When an O atom (bonded to 2 In and 2 Zn at 1.93 to 2.24 Å) in amorphous InGaZnO_x (In/Ga/Zn molar ratio 5/1/6) (quenched sample no. 2, free of defects) is calculated with r²SCAN (remark: such values missed their lab check; a learned potential made the glass; the sign means little, as η is near 1), the oxygen-17 quadrupolar coupling C_Q is 2.13 MHz and the asymmetry parameter η of the electric field gradient tensor is 0.91. We ran r2SCAN-D4//PBE0-D3(BJ) on the gas-phase reaction Mo(NtBu)2(NMe2)2 + H2 → Mo(NtBu)2H(NMe2) + HNMe2 (remark: not checked against measurements) and found that its 298 K reaction enthalpy is 56.4 kJ/mol. We ran PBEsol ΔSCF on HSE06 geometries on a Si atom (bonded to 1 H at 1.45 Å and 3 O at 1.62 to 1.66 Å; bonded to the added H; 1.5 Å into the amorphous SiO2 from the interface) at an O vacancy with added 2 H (charge 0; 0.3 Å into the amorphous SiO2 from the interface) in a stack of (001)-oriented monoclinic HfO2 on amorphous SiO2 (remark: atoms' shifts narrowly missed their lab check; one small model of the interface; atoms move off their sites; the frozen core made Si's shifts 12% too large in test molecules) and found that its Si 2p core-level shift relative to the same atom in the defect-free structure is -0.41 eV, its Si 2p chemical shift due to initial-state effects, relative to the same atom in the defect-free system is -0.51 eV and its final-state contribution to the Si 2p core-level shift relative to the same atom without the defect is 0.10 eV. When an In atom (with a share of the trapped electrons; neighbours O at 2.12, 2.15, 2.18 and 2.32 Å; nearest metal Ga at 2.81 Å; 1.89 Å from the defect) at an O vacancy (charge 0; the missing O was bonded to 1 In and 2 Ga; nearest metals Ga at 1.5 Å, In at 1.9 Å, Ga at 2.7 Å, Zn at 3.2 Å and Zn at 3.3 Å) in low-density a-InGaZnO4 model with ρ = 4.75 g·cm⁻³ is calculated with LAK on r2SCAN geometries (remark: such values missed their lab check, which had only other elements; a learned potential made the glass), the nuclear quadrupole interaction constant C_Q(¹¹⁵In) is 153 MHz and the asymmetry parameter η of the electric field gradient tensor is 0.04. When the reaction [C2H3O2]* + Ru(EtCp)(NC4H4) → EtCp* + [C2H3O2]Ru(NC4H4) (Ru(EtCp)(NC4H4) = (ethylcyclopentadienyl)(pyrrolyl)ruthenium) at a full inhibitor layer of acetic acid (bound by AcOH + NH2* → C2H3O2* + NH3; 4.3 per nm²) on non-crystalline Si3N4 with 4.3 surface NH2 and 4.3 surface NH per square nanometer (cell footprint 1.16 nm², gas pressure set to 10 Pa) is calculated with transition-state theory on optB88-vdW//r2SCAN+rVV10 (remark: not checked against measurements; from a constrained structure, not a true saddle; its edge-sharing tetrahedra may be unusually reactive; one patch of a glass that a learned potential made; the final products' energy is unknown; the slab has a lower form; with estimated vibrations), the log10 of the site-normalized net reaction rate in s⁻¹ at 150 °C, with competing channels neglected is -55.1, the log10 of the site-normalized net reaction rate in s⁻¹ at 250 °C, with competing channels neglected is -44.9 and the log10 of the site-normalized net reaction rate in s⁻¹ at 350 °C, with competing channels neglected is -38.0. We ran rev-vdW-DF2//r2SCAN+rVV10 on the reaction O-H* + SiMe3(NMe2) → O-SiMe3* + HNMe2 (first ligand exchange) on hydroxylated α-Al2O3(0001), with 5.1 terminal OH and 5.1 bridging OH per nm² (in-plane supercell area 1.37 nm²) (remark: r2SCAN+rVV10 missed its lab check on barriers) and found that its forward reaction barrier from the adsorbed state is 0.74 eV, its apparent barrier referenced to separated reactants is 0.09 eV and its E_b,rev referenced to the adsorbed products is 1.27 eV. We ran CCSD(T)//ωB97X-D3(BJ) on the formation of the LuI⁺/I⁻ ion pair in electron collisions with free LuI2 molecules (remark: not checked against measurements) and found that its thermochemical reaction threshold ΔE(0 K) is 7.04 eV. We ran r2SCAN+rVV10 on ZrO2:(Y,Ta) in the polar Pca2₁ phase, on 6.25% and 6.25% of cation sites respectively ((001) epitaxial film, biaxial strain of +2%, alloy modelled by one Zr28Y2Ta2O64 SQS, spatially uniform switching by oxygen transit through the metal planes, via Pbcm) (remark: not checked against measurements) and found that its ferroelectric switching barrier is 137.3 meV per formula unit, its total energy change on polarization reversal with the dopant configuration frozen is -0.4 meV per formula unit and its ferroelectric polarization P_s along c, half of the total reversal 2P_s is 70.8 μC cm⁻².